Simulation summary

yttrium monoaluminate (YAlO3) (I4/mcm) | LAK (remark: doubtful: it includes the strain energy of another functional's geometry) | formation energy -3.62 eV atom⁻¹; vs measured: YAlO3 (perovskite, Pnma): formation enthalpy = -1813.4 kJ/mol (298 K)
YAgSb2 (P4/nmm) | PBEsol | formation energy -0.68 eV atom⁻¹